Calculated properties

| compound | case | method | remark | result |
|---|---|---|---|---|
| low-cristobalite SiO₂(101) surface with 4.9 F per 100 Å² | etch step (*O)SiF3 + HF(g) + NH3(g) → *OH + NH3(g) + SiF4(g) (HF breaking the last Si-O back bond, with NH3 as the proton's relay; once the site has reacted with 2 HF), A_cell = 1.63 nm² | r²SCAN+rVV10 | - | theoretical gap between the highest occupied and lowest unoccupied levels of the thin slab before reaction, including surface states 6.90 eV; theoretical electronic band gap of the thin slab model at the end of the step, including surface states, with any evolved gas removed 6.98 eV |
| amorphous InGaZnO4 of low density (5.53 g/cm³) | O atom (bonded to 2 In and 1 Zn; 2.56 Å from the defect) at an O vacancy holding one H (charge -1; as H on metal; the missing O was bonded to 3 In and 1 Zn; nearest metals In at 1.7 Å, Zn at 2.0 Å, In at 2.5 Å, In at 2.7 Å and In at 2.8 Å) | DFT (r2SCAN) | such values missed their lab check; a learned potential made the glass; it may ionize in a larger cell; metals trap two of the electrons, and in HSE06 such forms are almost never as stable as charge +1 | oxygen-17 quadrupolar coupling C_Q 4.15 MHz; quadrupole asymmetry parameter η 0.53 |
| Ru(0001), with a full layer of H in fcc hollows | recoil ejection of H from the surface, PKA: outermost H with 3 H–Ru bonds to the surface, E_PKA = 2.982 eV, direction: outward normal, cell: 1.01 nm², temperature: 0 K, one trajectory | r²SCAN molecular dynamics | - | elevation of H relative to its starting height at an elapsed time of 2.33 fs 0.54 Å; elevation of H relative to its starting height at an elapsed time of 5.17 fs 1.06 Å; elevation of H relative to its starting height at an elapsed time of 9.47 fs 1.58 Å; elevation of H relative to its starting height at an elapsed time of 14.95 fs 2.01 Å |
| hydroxylated monoclinic HfO2(-111), with 2.3 terminal OH and 2.3 bridging OH per nm² | C atom (bonded to O and 2 C, and to O of the surface) of intact adsorbed acetone, coverage 0.76 per nm² | r²SCAN on r²SCAN+rVV10 geometries | a bond of the surface opens | net Bader charge of the carbon atom in the ground state 1.04 e; Bader charge of C with the core hole (hole charge included) -0.08 e; adsorbate Bader electron gain in the core-hole state (overstates charge transfer) 0.53 |